DFT results

Formula	Space group	Theory	Remark	Highest-frequency Γ mode without LO–TO splitting [cm^-1]
zinc silicon nitride (ZnSiN2)	P3m1, #156	PET-OMAD-S (machine-learned potential)	without LO-TO splitting	999